First-principles data

HSE06 run on Ca1 O2 (Cmcm, orthorhombic) finished: calculated band gap = 4.37 eV